Computed values

We ran HISS on a Si vacancy with N in place of C beside it near the interface of nitrided SiO2 on the polar faces of 4H-SiC (3.2 Å into the 4H-SiC from interface 1, the Si face, (0001), of 4H-SiC against nitrided SiO2) (remark: one site in one model; the defect moves or rebonds away from this site; its rebonding leaves an atom further out short of a bond; a broken-symmetry spin state; not checked against measurements) and found that its passivation reaction energy (negative if exothermic) exchanging atoms with N2 molecules and graphite (Fermi level at mid-gap of 4H-SiC) is -2.70 eV.